Computed values

Task: estimate the HSE06 on r²SCAN+rVV10 geometries result for La-doped polar orthorhombic ZrO<sub>2</sub> (Pca2₁) with La on 12.5% of cation sites and charge-compensating vacancies on 3.12% of O sites (clamped to the polar phase's (001) plane at 0% biaxial strain, in its own lowest orientation, one quasi-random Zr28La4O62 cell) (remark: not checked against measurements; the polar phase is strongly distorted; the best-oriented polar phase is strongly distorted).
Answer: highest occupied state relative to that of the polar Pca2_1 film (anion alignment) 0.00 eV and ΔE<sub>C</sub> relative to the polar Pca21 film (aligned at the anions) 0.00 eV

Q: What does DFT-r2SCAN give for interstitial Al in alpha-Al2O3 in R-3c (net spin 1 μB at charge 0 and 0 μB at charge -1, in a metastable form at charge -1) (remark: this method missed its lab check)?
A: The (-1/0) thermodynamic transition level above the valence band edge is 6.79 eV and the (-1/0) thermodynamic transition level below the conduction band edge is 0.36 eV.

Task: estimate the rev-vdW-DF2//r²SCAN+rVV10 result for the reaction Zr* + 4 F* + NMe3(g) → Zr vacancy + ZrF4(NMe3)(g) at a top Zr atom (originally bonded to 6 F; already out on the surface, 6.4 Å from its lattice site) on surface-fluorinated monoclinic ZrO<sub>2</sub>(-111) (F coverage: 18.0 atoms/nm²) (in a rebuilt form of the surface, 1.33 nm² cell) (remark: not checked against measurements; the surface has many rebuilt forms, and lower ones may exist; the surface is metastable, as it has a lower form).
Answer: overall reaction energy per atom removed 0.96 eV

Q: What does HSE06 on r²SCAN geometries give for a Zn atom (bonded to 4 O; 1.99 Å from the defect) at an O vacancy (charge +2; the missing O was bonded to 2 In and 2 Zn; nearest metals Zn at 1.9 Å, In at 1.9 Å, Zn at 2.0 Å, In at 2.5 Å and Zn at 3.0 Å) in a-InZnO (In:Zn = 1:2) (remark: such values missed their lab check; a learned potential made the glass)?
A: The ⁶⁷Zn quadrupole coupling C_Q (eQV_zz/h) is 21.8 MHz.